Computed values

RPBE//r2SCAN+rVV10 predicts that tricarbonyl(trimethylenemethane)ruthenium adsorbed on adsorbate-free (111) surface of CoSi2 whose outermost trilayer is Si-Co-Si (simulation cell cross-section 1.10 nm²) (remark: not checked against measurements; a lower, reacted state exists; includes a rearrangement of the surface; the adsorbed molecule has a nearly broken bond) has a molecular adsorption energy (negative if bound) of -0.44 eV.

r2SCAN+rVV10 gives bis(dimethylamino)dimethylsilane adsorbed on wurtzite CoO(0001) with 5.7 bridging OH per nm² (a model of cobalt's native oxide) (1.40 nm² cell) (remark: not checked against measurements; includes a rearrangement of the surface) a molecular adsorption energy (negative if bound) of -1.12 eV.

optB88-vdW//r2SCAN+rVV10 predicts that bis(ethylbenzene)molybdenum adsorbed on α-cristobalite SiO2(101) (Si-H coverage 4.9 nm⁻²) (simulation cell cross-section 1.63 nm²) (remark: not checked against measurements) has a molecular adsorption energy (negative if bound) of -0.82 eV.

rev-vdW-DF2//r2SCAN+rVV10 predicts that tetrakis(ethylmethylamido)hafnium adsorbed on amorphous InGaZnO4 with 6.9 OH/nm² (simulation cell cross-section 2.33 nm²) (remark: not checked against measurements; includes a rearrangement of the surface; one patch of a glass that a learned potential made; the adsorbed molecule has a nearly broken bond; the slab has a lower form) has a molecular adsorption energy (negative if bound) of -2.25 eV.